Computed values

Q: What does PBEsol (partly with r2SCAN force constants) + T-matrix give for an interstitial O atom (O$_{i}$) in beta-Si$_{3}$N$_{4}$ (charge-neutral) (remark: not checked against measurements; this method makes the pure crystal's conductivity far too high)?
A: The lowest resonant phonon-scattering frequency, sharp or broad, from the scattering phase shifts is 5.3 THz.